Simulation summary

Task: estimate the LAK on r2SCAN geometries result for an O atom (bonded to 3 In; to 3 In and 1 Zn without the defect; 2.77 Å from the defect) at an O vacancy holding one H (charge +1; as H on metal; the missing O was bonded to 3 In and 1 Zn; nearest metals Zn at 2.0 Å, In at 2.3 Å, In at 2.4 Å, In at 2.8 Å and In at 2.8 Å) in amorphous In-Ga-Zn-O (In:Ga:Zn = 5:1:6) (remark: such values missed their lab check; a learned potential made the glass).
Answer: C_Q (e²qQ/h) of ¹⁷O 4.17 MHz

Task: estimate the HSE06 result for a zinc atom occupying a silicon lattice site (Zn$_{\mathrm{Si}}$) in 4H-CSi (at a hexagonal (h) Si lattice site, total spin moment 1 μB in the -1 charge state and 0 μB in the -2 charge state) (remark: such barriers missed their lab check, and real ones can be far lower).
Answer: height of the crossing point above the initial-state minimum in the configuration coordinate diagram, electron capture at q = -1 1.08 eV, electron capture barrier from Marcus theory (initial charge state -1) 1.56 eV and activation barrier for capture of a hole at charge -2, Marcus model 0.52 eV

Q: What does r2SCAN with half a core hole give for an O atom (neighbours In at 2.05 Å (which has 4 O), In at 2.16 Å (6 O), In at 2.38 Å (6 O), In at 2.41 Å (6 O); 1.82 Å from the defect) at an O vacancy (charge +2; the missing O was bonded to 3 In; nearest metals In at 2.2 Å, In at 2.4 Å, In at 2.6 Å, In at 3.2 Å and Zn at 3.3 Å) in amorphous In-Zn oxide (In:Zn = 2:1) (1 eV broadening, energy scale calibrated to ZnO's measured peak) (remark: such values missed their lab check; a learned potential made the glass)?
A: The rising-edge energy at 0.25 Mb in the O K-edge absorption spectrum is 530.95 eV, the spectral centroid E$_c$ of the oxygen K-edge absorption in the range 528 to 548 eV is 538.12 eV, the O K-edge NEXAFS peak position (1st of 3) is 533.5 eV, the position of the 2nd of 3 oxygen K-edge absorption peaks is 538.5 eV and the energy of the 3rd of 3 peaks in the O K-edge XAS spectrum is 540.5 eV.

Q: What does r2SCAN on HSE06 geometries give for the strontium–yttrium complex (Sr$_{\mathrm{Hf}}$–Y$_{\mathrm{Hf}}$) in ordered Hf$_{0.5}$Zr$_{0.5}$O$_2$ in Pc, No. 7 (polar orthorhombic phase, Hf and Zr in alternate (001) planes, charge 0, spin 1/2, about C1 symmetry, nucleus: O with 2 Zr at 2.11 to 2.13 Å, 1 O at 2.30 Å and 1 Sr at 2.45 Å, with the most spin) (remark: a lower, rearranged state exists)?
A: The quadrupolar coupling constant χ of oxygen-17 is -10.4 MHz and the spin density integrated over the atom's Voronoi cell is 0.620 electrons.